Simulation summary

| Formula | Symmetry | System | Method | Remark | Computed band gap [eV] |
|---|---|---|---|---|---|
| SSi | Cmc2_1 | two-dimensional crystal, layer count 1 | r²SCAN | - | 0.50 |
| Ba3MgAg2 | P4/mmm | - | HISS | - | 0.00 |
| Mg4NiO5(100) slab | C2/m | 17.1-Å-thick slab | vdW-DF-cx | - | 0.00 |
| Cl5Fr2OTa(100) slab | I4mm | 14.2-Å-thick slab | HSE06 | - | 4.11 |
| Ge3S6SeSnTe | R3m | - | HSE06 | doubtful: the k-points may have missed a band edge, or a crossing of bands | 0.29 |
| Sc4C2SbTe | P-6m2 | (11-20) surface, 5.2 Å film | TM | - | 0.00 |
| CoFeNiPd | P2/m | - | PBEsol+DMFT | - | 0.00 |
| MoPtS6Sn | C2 | - | PBE0 | - | 1.10 |